Calculated properties

## a-GaZnO (Ga:Zn = 5:1), O atom (bonded to 2 Ga and 1 Zn; 1.62 Å from the defect) at interstitial H (charge +1; as a hydroxyl; nearest metals Ga at 2.4 Å, Ga at 2.4 Å, Ga at 2.6 Å, Zn at 2.7 Å and Zn at 3.1 Å)
r2SCAN results
remark: not checked against measurements; a learned potential made the glass; without the cell's charged background, about 0.2 eV higher per unit of positive charge; with the core hole its sign may differ
initial-state O 1s core-level binding energy shift relative to the O average in the defect-free film: -0.06 eV
O 1s BE shift (initial state only, same atom, defective minus pristine): 0.58 eV